DFT results

Calculations on C2 Si3 (space group Imma) with LAK yield an electronic density of states near the Fermi level (within about 0.2 eV) of 0.177 states/eV per atom. With MVS, we obtain for Hf1 Se3 Te1 V1 (space group Pm) (spins ferromagnetic) an electronic density of states near the Fermi level (within about 0.4 eV) of 0.478 states/eV per atom, a spin polarisation of the electronic states near the Fermi level of 75.00 % and a largest atomic spin magnetic moment of 1.467 Bohr magnetons. With revTPSS, we obtain for Mg1 O2 Sn1 (space group Pmmn) (remark: doubtful: it includes the strain energy of another functional's geometry) a heat of formation of -1.8 eV atom⁻¹. Calculations on Cs2 Cu2 Sn1 Te4 (space group C222) with r2SCAN yield a heat of formation of -0.6 eV atom⁻¹. With r2SCAN, we obtain for S1 Se5 Si5 (space group Cm) (on the lattice of Ge5Se5S) (remark: doubtful: it relaxed to a cell whose proportions differ from the given one's by over 8%) an electronic density of states near the Fermi level (within about 0.4 eV) of 0.269 states/eV per atom. Calculations on Cu2 Na1 S4 V1 (space group P-42m) (+2.4% uniaxial strain along [110], other dimensions held) with HSE06 (remark: doubtful) yield a direction-averaged hole mass m$_h$ (harmonic mean) of 0.782 mₑ. With vdW-DF2, we obtain for Ge1 Ti1 Zr1 (space group P-62m) (at 5 GPa) an electronic density of states near the Fermi level (within about 0.2 eV) of 0.712 states/eV per atom. With LDA, we obtain for Na2ScAsSe2S2 (space group P2/m) (remark: doubtful: it includes the strain energy of another functional's geometry) a heat of formation of -1.3 eV atom⁻¹. Calculations on Au1 Ru1 Zr4 (space group P4/mmm) with r2SCAN yield an average volume per atom of 20 Å³ per atom. Calculations on ScPTe (space group P4/nmm) with PET-OMAD-S (machine-learned potential) (remark: without LO-TO splitting) yield a highest optical phonon frequency at Γ of 315 cm⁻¹. Calculations on Ga5 Rh1 U1 (space group P4/mmm) (+2.4% uniaxial strain along [100], other dimensions held) with r2SCAN (remark: without LO-TO splitting) yield a highest optical phonon frequency at Γ of 250 cm⁻¹. Calculations on C$_{18}$H$_{10}$Cl$_2$ (space group P-1) (at 6 GPa) with GW (G₀W₀@PBE) yield a calculated smallest direct gap of 1.954 eV. Calculations on B4 W3 (space group Immm) with r2SCAN-L (remark: doubtful: it includes the strain energy of another functional's geometry) yield a heat of formation of -0.2 eV atom⁻¹. Calculations on Al2 Cd1 O4 (space group Imma) (on the lattice of CdFe2O4) with HSE03 yield a B$_0$ of 124 GPa. With HSE06, we obtain for Al4 Hf2 Zr1 (space group I4/mmm) (remark: doubtful: it includes the strain energy of another functional's geometry) a heat of formation of -0.4 eV atom⁻¹. Calculations on Ca6 O1 Y2 (space group Fm-3m) with PET-OMat-S (machine-learned potential) yield a G$_{Hill}$ of 11.54 GPa, an E$_{Hill}$ of 29.65 GPa, an elastic tensor component C$_{11}$ of 31.11 GPa, an elastic tensor component C$_{12}$ of 18.93 GPa, an elastic tensor component C$_{44}$ of 17.67 GPa and a ν (Hill average) of 0.285. With MACE-MPA-0+D3(BJ) (machine-learned potential), we obtain for Al1 Ga1 N2 (space group P3m1) (-2.4% uniaxial strain along [11-20]) an energy relative to the unstrained structure of 5.694 meV per atom and an axial stress under uniaxial loading (tensile positive) of -7.107 GPa. Calculations on C2 N5 Nb7 (space group Immm) (-2% biaxial strain in the (010) plane) with r2SCAN yield an average volume per atom of 11 Å³ per atom. Calculations on Ag2 Co1 S4 Sn1 (space group I-4) with PBEsol yield a density of 5.054 g cm⁻³, an average nearest-neighbor distance ⟨d$_{NN}$⟩ of 2.306 Å, a length of lattice vector a of 5.621 Å, a unit-cell edge length c of 10.85 Å and an average nearest-neighbor distance at the 4-coordinate Co site of 2.200 Å. Calculations on Ca2VO3 (space group Immm) with r2SCAN yield a largest atomic spin magnetic moment of 2.519 Bohr magnetons. Calculations on Mg4 Se1 Te4 Zn1 (space group I-4m2) with r2SCAN yield an average electron effective mass of 0.20 mₑ. With HISS, we obtain for As1 Ru3 (space group Pm-3n) (on the lattice of Fe3As) an electronic density of states near the Fermi level (within about 0.2 eV) of 0.575 states/eV per atom. With r2SCAN, we obtain for Cu1 In4 Ir3 La2 (space group P-4m2) a calculated E$_{gap}$ of 0.0 eV. Calculations on Al1 Ga1 In2 Zr4 (space group Cmmm) (+2% biaxial strain in the (001) plane, other dimensions held) with HSE06 yield an electronic density of states near the Fermi level (within about 0.4 eV) of 0.523 states/eV per atom, an energy relative to the unstrained structure of 12.29 meV per atom and an average in-plane stress (σ$_{xx}$ + σ$_{yy}$)/2 (tensile > 0) of 4.651 GPa.